Calculated properties

r²SCAN predicts that Sc2InIrO8 [Cmmm] has a field gradient Vzz (Ir) of -15.7 ×10²¹ V/m², a field gradient's asymmetry (Ir) of 0.14, a quadrupole coupling size (Ir) of 309 MHz and a highest NQR line (Ir) of 155 MHz. r2SCAN with spin–orbit coupling gives V3P2 [#83] a magnetic anisotropy constant of 0.0028 MJ/m³ and a magnetic anisotropy energy of 0.0007 meV per magnetic atom. HSE gives AgTcO4F [#2] a theoretical band gap of 1.90 eV. r²SCAN gives a TaN/Ge(110) Schottky junction an interface energy of 1.06 J/m². r2SCAN+U gives CrSnIrO6 [#102] a field gradient Vzz (Ir) of 24.1 ×10²¹ V/m², a field gradient's asymmetry (Ir) of 0.18, a quadrupole coupling size (Ir) of 475 MHz and a highest NQR line (Ir) of 239 MHz. r2SCAN with HSE06 band edges predicts that La_Ba in Ba3(BO3)P [#194] (2b (0 0 0.25), allowed μi giving the lowest defect E_form) (remark: further charges may be stable) has a formation energy with Fermi level at valence band top (charge +1) of -1.00 eV and a formation energy with Fermi level at valence band top (charge 0) of 1.21 eV. HSE gives Mo_As in SrAs2O6 [#162] a transition level above valence band (0/-1) of 4.59 eV and a transition level below conduction band (0/-1) of 1.00 eV. GW (G₀W₀@r2SCAN) predicts that LaPO4 [P6222] has a theoretical band gap of 8.19 eV. In the lab, LaPO4 (P21/c) shows a band gap of 8.7 eV. r²SCAN predicts that Y2PtAu [#38] has a field gradient Vzz (Pt) of -13.4 ×10²¹ V/m², a field gradient's asymmetry (Pt) of 0.81, a field gradient Vzz (Au) of -17.0 ×10²¹ V/m², a field gradient's asymmetry (Au) of 0.85, a quadrupole coupling size (Au) of 225 MHz and a highest NQR line (Au) of 126 MHz. r²SCAN predicts that NbV5Mo2 [#139] has a bulk over shear modulus of 3.12. r2SCAN+rVV10 with HSE06 band edges gives interstitial Cd in MgCd3Te4 [P-43m] (remark: further charges may be stable) a transition level above valence band (+2/0) of 1.57 eV and a transition level below conduction band (+2/0) of 0.43 eV. DD-RSH-CAM gives Ti_i in TiSn2O4 [#135] a transition level above valence band (+4/+3) of 1.15 eV and a transition level below conduction band (+4/+3) of 1.17 eV. r2SCAN with HSE06 band edges gives Gd_Ba in BaV8O21 [#2] (under the most favorable growth conditions for the defect) (remark: further charges may be stable) a formation energy with Fermi level at valence band top (charge +1) of -0.11 eV and a formation energy with Fermi level at valence band top (charge 0) of 2.26 eV. r2SCAN+rVV10 predicts that a KO(111) (Cmce)/SiO2(10-10) (P3221) junction has a work of separation of 0.16 J/m², a shortest distance across of 2.91 Å and an interface dipole of -0.20 eV. r2SCAN with HSE06 band edges gives W_As in Ba3(AsO4)2 [#166] (under the most favorable growth conditions for the defect) a formation energy with Fermi level in mid gap of -0.22 eV. r²SCAN predicts that Se_O in a-Hf2Si2N2O5 (mean value for the sites sampled) (remark: the same calculation in HSE06 failed its lab check in oxides; a learned potential made the glass) has a transition level above valence band (+2/+1) of 0.79 eV, a transition level above valence band (+1/0) of 0.40 eV, a transition level above valence band (0/-1) of 3.17 eV and a transition level above valence band (+2/0) of 0.59 eV. r2SCAN+U gives MgFe4P12O36 [P1] an elastic constant (C26) of 1.5 GPa and an elastic constant (C36) of -1.8 GPa. r²SCAN predicts that the 193Ir Mössbauer spectrum of ScHf2NiIr2Al3 [#38] has a quadrupole splitting (Ir) of 6.09 mm/s, a field gradient Vzz (Ir) of 39.5 ×10²¹ V/m² and a field gradient's asymmetry (Ir) of 0.05. r2SCAN with spin–orbit coupling predicts that FeCo4Al [#12] has an orbital moments (spins along [−0.05 0 1], Fe) of 0.053 μB, an orbital moments (spins along [−0.05 0 1], Al) of -0.002 μB and an orbital moments (spins along b, Fe) of 0.048 μB. r2SCAN+rVV10 predicts that Ag2HgGeTe4 [#121] has a field gradient Vzz (Ge) of -0.05 ×10²¹ V/m², a field gradient's asymmetry (Ge) of 0.00, a quadrupole coupling size (Ge) of 0.214 MHz and a highest NQR line (Ge) of 0.036 MHz. r²SCAN gives α-quartz-type GaAsO4 a rms displacement at 298 K (Ga, c) of 0.086 Å, a rms displacement at 298 K (Ga, perpendicular to c) of 0.091 Å, a rms displacement at 298 K (As, c) of 0.082 Å, a rms displacement at 298 K (As, perpendicular to c) of 0.087 Å, a rms displacement at 298 K (O, c) of 0.109 Å and a rms displacement at 298 K (O, perpendicular to c) of 0.116 Å. r2SCAN with spin–orbit coupling gives C6H8GdNO9S [P-1] a magnetic anisotropy constant of 0.054 MJ/m³ and a magnetic anisotropy energy of 0.094 meV per magnetic atom. r²SCAN gives SrLaZn [#107] a plasma frequency of 2.09 eV, a rms Fermi velocity of 2.87 ×10⁵ m/s, a resistivity times mean free path of 33.1 ×10⁻¹⁶ Ω m², a lowest plasma frequency of 0.71 eV, a highest plasma frequency of 2.52 eV and a resistivity times mean free path along best axis of 23.2 ×10⁻¹⁶ Ω m². r2SCAN with spin–orbit coupling gives CaMnCoSi2 [I-4m2] an orbital moments (spins along c, Mn) of 0.017 μB, an orbital moments (spins along c, Co) of 0.035 μB, an orbital moments (spins along a, Mn) of 0.019 μB and an orbital moments (spins along a, Co) of 0.022 μB. r²SCAN predicts that Co5Al [#65] has a colour CIELAB (b*) of 4 and a colour CIELAB (C*) of 4. r²SCAN gives SrRuF6 [#5] a rms displacement along one axis at 298 K (Sr) of 0.103 Å, a rms displacement along one axis at 298 K (Ru) of 0.101 Å and a rms displacement along one axis at 298 K (F) of 0.149 Å. r2SCAN with HSE06 band edges predicts that Ge on N's site in Ge2ON2 [Cmc21] (in equilibrium with the phases into which the crystal would decompose) has a formation energy with Fermi level at valence band top (charge +2) of 0.52 eV. r2SCAN+rVV10 with HSE06 band edges predicts that Co_Pb in β-PbO (under the most favorable growth conditions for the defect) has a formation energy with Fermi level at valence band top (charge +3) of -0.61 eV. r2SCAN+rVV10 predicts that AgTa2F12 [#2] has a rms displacement at 298 K (Ag, a) of 0.135 Å, a rms displacement at 298 K (Ag, b) of 0.118 Å, a rms displacement at 298 K (Ag, c) of 0.127 Å, a rms displacement at 298 K (Ta, a) of 0.127 Å, a rms displacement at 298 K (Ta, b) of 0.119 Å and a rms displacement at 298 K (Ta, c) of 0.122 Å. r2SCAN with spin–orbit coupling predicts that Zr2CrIr2CuAl2 [#115] has an orbital moments (spins along a, Al) of -0.002 μB. r2SCAN+rVV10 gives CsOsCl6 [#166] a field gradient Vzz (Os) of 1.16 ×10²¹ V/m² and a field gradient's asymmetry (Os) of 0.00. r²SCAN gives Ba4HfIr3O12 [#166] a field gradient Vzz (Hf) of 4.41 ×10²¹ V/m², a quadrupole coupling size (Hf) of 359 MHz and a highest NQR line (Hf) of 77.0 MHz.